formula	space group	theory	result
Na2NiV2O4F6·2H2O	P21/c	r2SCAN+U	μ0M 0.11 T
Ba₃PtSe₂	Immm, orthorhombic	r2SCAN+rVV10	average Ba Bader charge 1.39 e; average Pt Bader charge -1.35 e; average Se Bader charge -1.42 e